* trigonal MgCdTe2 (space group P3m1), neutral Te-site vacancy (V_Te) (next to 3 Cd and 1 Mg), 36-atom cell, from the pure elements: PET-OMat-S (machine-learned potential) formation energy E_f 2.7 eV
* monoclinic Mg2Zn3S5 (space group Cm), neutral S-site vacancy (V_S) (site 5 of 5), 30-atom cell, from the pure elements: PBE formation energy E_f 3.8 eV
* trigonal Sc2AlN3 (space group P-3m1), neutral Sc on the Al site (Sc_Al), 24-atom cell, from the pure elements: PBEsol formation energy E_f -1.1 eV
* half-Heusler ScNiSb, neutral Sb-site vacancy (V_Sb), 48-atom cell, from the pure elements: r²SCAN+rVV10 formation energy E_f 5.5 eV
* D019 yttrium trialuminide, neutral Al on the Y site (Al_Y), 24-atom cell, Y-rich: LAK (remark: doubtful: it includes the strain energy of another functional's geometry) formation energy E_f 3.6 eV
* monoclinic Si3Ge3N8 (space group Pm), neutral Ge-site vacancy (V_Ge) (site 2 of 3), 28-atom cell, from the pure elements: MACE-MPA-0 (machine-learned potential) formation energy E_f 9.0 eV
* cubic CsOs2O6 (space group Fd-3m), neutral Cs-site vacancy (V_Cs), 36-atom cell, from the pure elements: r2SCAN (remark: doubtful: it includes the strain energy of another functional's geometry) formation energy E_f 4.2 eV
* tetragonal K2TaNbO6 (space group P4/mmm), neutral K self-interstitial (K_i), 30-atom cell, from the pure elements: r2SCAN (remark: doubtful: it includes the strain energy of another functional's geometry) formation energy E_f 5.1 eV
* monoclinic Ge5Si3 (space group Cm), neutral Ge on the Si site (Ge_Si) (site 1 of 6), 32-atom cell, Ge-rich: PBE formation energy E_f 0.1 eV
* hexagonal gallium mononitride, neutral Ga-site vacancy (V_Ga), 36-atom cell, Ga-rich: PBE+D3(BJ) (remark: doubtful: it includes the strain energy of another functional's geometry) formation energy E_f 7.4 eV
* orthorhombic hafnium digermanide (space group Cmcm), neutral Ge-site vacancy (V_Ge) (8-fold site), 30-atom cell, Hf-rich: PET-OMat-S (machine-learned potential) formation energy E_f 0.3 eV
* ZrTi3O8 (space group Cmmm), neutral Zr-on-Ti antisite (site 1 of 2), 24-atom cell, from the pure elements: r²SCAN+D3(BJ) (remark: doubtful: it includes the strain energy of another functional's geometry) formation energy E_f -1.0 eV
* hexagonal NbWS4 (space group P-6m2), neutral H interstitial (H_i), 24-atom cell, from the pure elements: PBE+D3(BJ) formation energy E_f -0.4 eV
* rhombohedral indium(II) selenide, neutral Se-site vacancy (V_Se) (site 2 of 2), 28-atom cell, In-rich: PET-MAD-S 1.6+D3(BJ) (machine-learned potential) formation energy E_f 1.4 eV
* monoclinic Sn4GeS3Te2 (space group Cm), neutral Sn-site vacancy (V_Sn) (site 3 of 4), 30-atom cell, from the pure elements: r2SCAN (remark: doubtful: it includes the strain energy of another functional's geometry) formation energy E_f 0.0 eV
* triclinic HfSn3S8 (space group P1), neutral Sn-site vacancy (V_Sn) (site 2 of 3), 24-atom cell, from the pure elements: PBE+D3(BJ) formation energy E_f 3.4 eV
* Hf2ZrS3Se3, neutral S on the Se site (S_Se) (next to 1 Hf and 2 Zr) in a sheet, 27-atom cell, from the pure elements: PET-OMat-S (machine-learned potential) formation energy E_f -0.3 eV
* hexagonal InGaO3 (space group P63/mmc), neutral In-site vacancy (V_In), 30-atom cell, from the pure elements: PBEsol formation energy E_f 9.1 eV
* GeSb2Te4 (space group R3m), neutral Te interstitial, 28-atom cell, from the pure elements: LDA formation energy E_f 2.5 eV
* trigonal GeBi4Te7 (space group P-3m1), neutral Bi-site vacancy (V_Bi) (site 2 of 2), 36-atom cell, from the pure elements: MACE-MPA-0 (machine-learned potential) (remark: doubtful: it includes the strain energy of another functional's geometry) formation energy E_f 1.5 eV
* chalcopyrite zinc germanium diphosphide (space group I-42d), neutral P on the Ge site (P_Ge), 32-atom cell, from the pure elements: vdW-DF (remark: doubtful: it includes the strain energy of another functional's geometry) formation energy E_f 1.3 eV
* Nb2SC MAX phase, neutral C on the S site (C_S), 32-atom cell, from the pure elements: SevenNet-0 (machine-learned potential) formation energy E_f 1.4 eV
* trigonal Al6P5N (space group P31m), neutral H interstitial (H_i), 36-atom cell, from the pure elements: PBEsol (remark: doubtful: it includes the strain energy of another functional's geometry) formation energy E_f 1.5 eV
* macedonite (lead(II) titanate), neutral Ti self-interstitial (Ti_i), 30-atom cell, from the pure elements: PBE (remark: doubtful: it includes the strain energy of another functional's geometry) formation energy E_f 2.2 eV
* AlB2-type TaB2 (space group P6/mmm), neutral H interstitial, 24-atom cell, Ta-rich: PBEsol formation energy E_f 2.4 eV
* tetragonal thallium tetrafluoroaluminate (space group I4/mcm), neutral Tl-site vacancy (V_Tl), 24-atom cell, from the pure elements: PBE formation energy E_f 3.4 eV
* hexagonal TaMoSe4 (space group P-6m2), neutral Mo-site vacancy (V_Mo), 24-atom cell, from the pure elements: PBE (remark: doubtful: it includes the strain energy of another functional's geometry) formation energy E_f 4.8 eV
* tetragonal NiSi3P4 (space group I-42m), neutral Si-site vacancy (V_Si) (site 1 of 2), 32-atom cell, from the pure elements: WC (remark: doubtful: it includes the strain energy of another functional's geometry) formation energy E_f 2.2 eV
* tetragonal InAlSb2 (space group P-4m2), neutral Sb on the In site (Sb_In), 32-atom cell, from the pure elements: MACE-MPA-0 (machine-learned potential) formation energy E_f 1.0 eV
* chalcopyrite copper aluminum selenide (space group I-42d), neutral Al self-interstitial (Al_i), 32-atom cell, from the pure elements: PBE+D3(BJ) (remark: doubtful: it includes the strain energy of another functional's geometry) formation energy E_f 2.8 eV
* GeSiO4 (space group P21/c), neutral O vacancy (next to 2 Ge and 1 Si), 36-atom cell, from the pure elements: PBEsol+D3(BJ) (remark: doubtful: it includes the strain energy of another functional's geometry) formation energy E_f 5.2 eV
* InAlPAs (space group R3m), neutral As-on-In antisite, 28-atom cell, from the pure elements: PBE formation energy E_f 1.3 eV